Computed values

At the r2SCAN-L level, Hf2TiSe4Te2 in No. 12 (remark: doubtful: it includes the strain energy of another functional's geometry) shows a heat of formation of -1.2 eV per atom.
According to DFT (LDA), NiAs-type ScTe (uniaxial ε_[11-20] = -2.4%, ε_⊥ = 0) (remark: doubtful) has a ⟨v_F⟩ of 2.893 10⁵ m/s.
At the DFT-HSE06 level, SrGe5Te6 in No. 12 shows a computed electronic band gap of 1.1 eV.
According to DFT-PBEsol, YFeNi4 intermetallic in No. 216 has an atomic volume of 13 Å³ per atom.
At the optB88-vdW level, C5H5Cl3Zr in No. 11 (under 1.5 GPa pressure) shows a computed direct band gap of 3.424 eV.
According to DFT-PBEsol, Ta2FeZn intermetallic in No. 123 has a stiffness matrix element C13 of 150.8 GPa, a stiffness matrix element C33 of 258.3 GPa, a stiffness matrix element C44 of 107.7 GPa, a Hill-averaged Poisson ratio of 0.317, a longitudinal acoustic velocity (polycrystalline average) of 4.773 km s⁻¹ and a transverse sound velocity v_t of the polycrystalline aggregate of 2.470 km s⁻¹.
At the DFT-PBEsol level, Bi2Si2O7 in No. 12 shows a m_h* (harmonic average over directions) of 0.893 m_e.
At the MS2 level, MgGeZnSe3 in No. 156 (constrained to the MgSnZnSe3 lattice) shows a computed direct band gap of 1.291 eV.